BiSbTe$_{3}$ [R3m, rhombohedral], element: Sb by r2SCAN, with a core hole → average Sb 3d5/2 binding energy (core-hole method) 528.63 eV, largest Sb 3d5/2 core-level shift between any two sites 0.00 eV